Compound & System & Functional & Remark & Initial-state contribution to the O 1s binding energy shift from the average over O atoms in the defect-free film [eV] & Initial-state chemical shift of the O 1s XPS binding energy from the same atom's defect-free value [eV] \\
\hline
amorphous form of InGaZnO$_{4}$ & O atom (bonded to 1 In, 1 Ga and 1 Zn; to 1 In, 1 Ga and 2 Zn without the defect; 2.51 Å from the defect) at interstitial H (charge -1; as a hydroxyl; nearest metals Zn at 2.5 Å, Zn at 2.6 Å, In at 2.6 Å, In at 2.8 Å and Ga at 2.9 Å) & r²SCAN & not checked against measurements; a learned potential made the glass; metals trap two of the electrons, and in HSE06 such forms are almost never as stable as charge +1; includes a lasting rearrangement of the glass; without the cell's charged background, about 0.2 eV higher per unit of positive charge; with the core hole its sign may differ & -0.88 & -0.69 \\